Computed values

## ordered Cd0.2Hg0.2Zn0.6Se (Imm2)
SevenNet-l3i5 (machine-learned potential) results
formation energy per atom: -0.58 eV atom⁻¹

## Al3Nb5(101) surface (I4/mcm), 6.8 Å thick
r2SCAN+D3(BJ)-ATM results
average DOS within approximately ±0.2 eV of the Fermi level: 0.820 states/eV per atom

## BBi2Sc4(001) surface (I4/mmm), 7.5 Å thick
DFT (PBEsol) results
WF: 3.02 eV

## CuScSe2 (P3m1)
r2SCAN meta-GGA results
B0: 76 GPa

## ordered Mg2Si0.25Ge0.75O4 (Pm)
HSE06 hybrid DFT results
calculated band gap Eg: 5.68 eV

## Sn5Te7 (P-3m1)
rev-vdW-DF2 results
average DOS within approximately ±0.4 eV of the Fermi level: 0.528 states/eV per atom

## PPdSc(001) surface (Pnma), 14.9 Å thick
BLYP results
calculated band gap Eg: 0.00 eV

## C2PtTi3 (P6_3/mmc), Si_C, 1/16 substitution
r2SCAN meta-GGA results
a-axis length: 3.072 angstrom
unit-cell edge length c: 18.20 angstrom
average bond length at the dopant site (6 nearest neighbors): 2.315 angstrom
change in average atomic volume: 2.171 %